According to HSE06 on r²SCAN geometries, an O atom (bonded to 3 In at 2.04 to 2.11 Å) in low-density amorphous InGaZnO₄ (5.24 g/cm³) (defect-free, quenched sample 4) (remark: such values missed their lab check; a learned potential made the glass) has a quadrupole coupling C_Q of ¹⁷O of 5.44 MHz.